LAK on r2SCAN geometries run on InGaZnO4 quenched into the amorphous state at 270 K ps⁻¹, O atom (bonded to 1 In and 2 Zn; 2.75 Å from the defect) at interstitial H (charge -1; as H on metal; nearest metals Zn at 1.6 Å, Zn at 2.0 Å, In at 2.7 Å, Ga at 2.8 Å and Zn at 3.1 Å) (remark: such values missed their lab check; a learned potential made the glass; usually not the lowest form at this charge; includes a lasting rearrangement of the glass) finished: ¹⁷O quadrupolar coupling constant C_Q = 3.04 MHz